Computed values

1. N vacancy near the interface of Si3N4 on polar Al0.25Ga0.75N surfaces, 1.2 Å deep in a-Si3N4 beyond interface no. 1 (metal-polar Al0.25Ga0.75N(0001)): HSE06 hybrid DFT (remark: one site in one model; a metastable level; this method missed its lab check) thermodynamic charge-state transition energy (+3/+2) from the valence band top of Al0.25Ga0.75N 1.35 eV
2. missing Al atom near the interface of an Al2O3 film on Al0.25Ga0.75N(0001), d = 0.8 Å from interface 1 into Al0.25Ga0.75N, (0001) Ga-face of Al0.25Ga0.75N abutting Al2O3, NN: 3 N + 1 O: TASK (remark: one site in one model; includes a wider rearrangement of the stack; not converged with the cell's size; the same calculation in HSE06 missed its lab check) thermodynamic charge-state transition energy (+2/+1) from the valence band top of Al0.25Ga0.75N 1.24 eV, thermodynamic charge-state transition energy (+1/-1) from the valence band top of Al0.25Ga0.75N 1.35 eV
3. Ga_Si substitutional defect near the SiO2/Al0.25Ga0.75N interface, polar-face model, 5.8 Å inside the a-SiO2 layer, measured from interface 2 with the N-face (000-1) of Al0.25Ga0.75N, site bonded to 4 O atoms: HSE06 hybrid DFT (remark: one site in one model; a metastable level; includes a wider rearrangement of the stack; involves a charge at which the stack's own anions bond to each other; this method missed its lab check) thermodynamic charge-state transition energy (+1/0) from the valence band top of Al0.25Ga0.75N 0.91 eV, depth of the (+1/0) level below the Al0.25Ga0.75N conduction band minimum 2.81 eV, E(+1/0) − E_V, with E_V of amorphous SiO2 1.74 eV, (+1/0) charge transition level below the CBM of amorphous SiO2 5.73 eV